GGA-PBEsol gives neutral antisite W on the Te sublattice (W_Te) (site 1 of 3) in SeTe3W2 in #164 (vs. pure elements, 48 atoms/cell) (remark: doubtful: it includes the strain energy of another functional's geometry) a defect formation enthalpy ΔH_f of 4.35 eV. r²SCAN predicts that Co3CuMg2O8 in #160 has a maximum local spin moment of 0.570 Bohr magnetons. HSE03 predicts that AsBe2PSr in #107 has a calculated E_gap of 1.11 eV. r²SCAN predicts that CuTa2V3 in #166 has a unit cell dimension a of 4.903 Å, a cell parameter along the c axis of 12.58 Å, a density of 11.00 g/cm³, an average nearest-neighbour interatomic distance of 2.605 Å and an average distance from Ta to its 16 nearest neighbors of 2.953 Å. r²SCAN gives the (10-10) surface of SnSiGe2 in P-3m1 (7.1 Å film, hydrogen-capped) an EA of 3.73 eV. r2SCAN+D3(BJ)+SOC predicts that the (110) surface of MgYSc4 in P4/mmm (9.4 Å film) (remark: doubtful: it includes the strain energy of another functional's geometry) has a surface energy of 1.26 J m⁻². rVV10 gives a Sb dopant on a Sn site (Sb_Sn) in Br6SnZr in #12 (1/4 substitution) a total magnetic moment per cell of 1 Bohr magnetons and a maximum local spin moment of 0.440 Bohr magnetons. r²SCAN gives neutral antisite Ag on the La sublattice (Ag_La) (next to 3 Ag and 4 Ni) in AgLa2Ni in #11 (32-atom supercell) a density of states within about 0.4 eV of the Fermi energy of 0.806 states/eV per atom. LDA predicts that PSc3 in #62 has a density of states within about 0.4 eV of the Fermi energy of 1.146 states/eV per atom. HSE predicts that the (110) face of CrMnV4 in #123 (6.1 Å thick film) (remark: doubtful: it includes the strain energy of another functional's geometry) has a surface energy of 3.41 J m⁻². HSE gives a (010)-oriented film of BaPZn (slab thickness of about 12 Å, surface indexed in the ordered cell) (remark: doubtful: this k-mesh is coarse for a metal) an ionisation energy of 3.06 eV. PET-OMat-S (machine-learned potential) predicts that Sc3VIr12 in Im-3m has a polycrystalline transverse sound velocity of 2.674 km/s and a θ_D^el of 359.0 K. r2SCAN-L predicts that a W dopant on a Ru site (W_Ru) in orthorhombic ruthenium diboride (1/8 substitution) has a density of states within about 0.4 eV of the Fermi energy of 0.213 states/eV per atom. In the lab, GaS (phase not stated) shows a band gap of 2.5 eV (indirect, bulk). AM05 gives gallium monosulfide (GaS) in #58 a calculated E_gap of 1.82 eV. PET-OMat-S (machine-learned potential) gives the (110) face of As2Co2Ni3 in #72 (10.0 Å thick film) a surface energy of 1.32 J m⁻². r²SCAN predicts that a Ta dopant on a W site (Ta_W) in C3Nb5W in #156 (1/4 substitution) has a unit cell dimension a of 3.122 Å, a cell parameter along the c axis of 14.79 Å, an average nearest-neighbor distance at the 3-coordinate dopant site of 2.174 Å and a relative change in volume per atom of 0.432 %.